Simulation summary

(01-13)-oriented HgPSb surface [P3m1] by r²SCAN+rVV10 (remark: perhaps lowered by a distortion) => surface energy per unit area 0.40 J/m²
AgSe3Y4 [R-3m], neutral Y vacancy (V_Y), under yttrium-rich conditions by r²SCAN => defect formation enthalpy ΔHf 0.87 eV